Simulation summary

1. interstitial O at the asymmetric 77° grain boundary (9 -5 -4 -3)/(-3 8 -5 -7) in hcp Ru, site ranked 60 of 116 from the most stable by a learned potential, 1.09 solute atoms per nm²: r²SCAN (remark: not checked against measurements) binding energy relative to the solute's most stable bulk Ru site, negative when bound -0.61 eV